Ag2ZnSiO4 in Pc by PBEsol → ΔHf -1.45 eV per atom
RuIr₃Si₈ in Cmmm by PET-OMAD-S (machine-learned potential) → ΔHf -0.51 eV per atom
Ti₄CN₃ in C2/m by PBEsol → ΔHf -1.73 eV per atom
PtPdSe₂S₂ in P2₁/c by PBE (remark: doubtful: it includes the strain energy of another functional's geometry) → ΔHf -0.20 eV per atom
cadmium dichloride in R3̄m, 2D sheet, number of layers: 1 by PET-MAD-S 1.6+D3(BJ) (machine-learned potential) → ΔHf -1.37 eV per atom
TiHfCN in R3m by PET-MAD-S 1.6 (machine-learned potential) → ΔHf -1.57 eV per atom
MgIn₅ in P6̄2m by AM05 (remark: doubtful: it includes the strain energy of another functional's geometry) → ΔHf -0.01 eV per atom
Al₂In₂PAs₂Sb in Pmm2 by PBE+D3(BJ) → ΔHf -0.23 eV per atom
WZr₃Se₈ in Pmm2 by rev-vdW-DF2 → ΔHf -0.99 eV per atom
IrPtCu₂Al₈ in P422 by PW91 (remark: doubtful: it includes the strain energy of another functional's geometry) → ΔHf -0.44 eV per atom
CdHgTe₂ in R3m by PBE → ΔHf -0.33 eV per atom
HgIn2Te4 in I-42m by PET-OMAD-S (machine-learned potential) → ΔHf -0.26 eV per atom
PtPdGeSi in Pmc2₁ by r²SCAN (remark: doubtful: it includes the strain energy of another functional's geometry) → ΔHf -0.52 eV per atom
Cd₃ZnSe₄ in P4̄3m by RPBE (remark: doubtful: it includes the strain energy of another functional's geometry) → ΔHf -0.63 eV per atom
FeB-type hafnium monosilicide by PET-OMAD-S (machine-learned potential) → ΔHf -0.90 eV per atom [experimental value: formation enthalpy = -34 kcal/mol (298 K, listed as formation energy)]
BiSbSTe₂ in C2/m by LDA → ΔHf -0.23 eV per atom
Hf₃ZrN₄ in Pm3̄m by PBEsol → ΔHf -1.89 eV per atom
CoNi₂Si₆ in P3̄m1 by LDA (remark: doubtful: it includes the strain energy of another functional's geometry) → ΔHf -0.44 eV per atom
Co₃Ni₅Ge₅Si₃ in Pm by SevenNet-0 (machine-learned potential) → ΔHf -0.38 eV per atom
MoSi in P2₁3 by PBEsol → ΔHf -0.43 eV per atom
Nb2W3Mo2 in C2/m by PBE (remark: doubtful: it includes the strain energy of another functional's geometry) → ΔHf -0.04 eV per atom
Ga₂CO in R3m by r²SCAN → ΔHf -0.58 eV per atom
AlIn₃Sb₂Bi₂ in Fmm2, 2D sheet, number of layers: 1 by PET-OMat-S (machine-learned potential) (remark: doubtful: it includes the strain energy of another functional's geometry) → ΔHf 0.12 eV per atom
Y3TaO7 in Cmcm by PBE → ΔHf -3.44 eV per atom
Pd₂GeSi in Pmn2₁ by PBE → ΔHf -0.49 eV per atom
RhCo in R3̄m by PBEsol (remark: doubtful: it includes the strain energy of another functional's geometry) → ΔHf 0.12 eV per atom
pyrite-type palladium diarsenide by PBEsol → ΔHf -0.35 eV per atom
Ca₂WSeO₈ in I4̄ by r²SCAN (remark: doubtful: it includes the strain energy of another functional's geometry) → ΔHf -2.33 eV per atom
HfSTe in P3m1 by PET-OMat-S (machine-learned potential) (remark: doubtful: it includes the strain energy of another functional's geometry) → ΔHf -1.18 eV per atom
Ta₂AsP in Imm2 by PET-OMat-S (machine-learned potential) → ΔHf -0.72 eV per atom
PtCuAl₄ in R3̄m by PBEsol → ΔHf -0.52 eV per atom
cadmoselite (cadmium(II) selenide) by PET-MAD-S 1.6 (machine-learned potential) → ΔHf -0.76 eV per atom [experimental value: formation enthalpy = -146.8 kJ/mol (α, 298.15 K, Knudsen/torsion effusion)]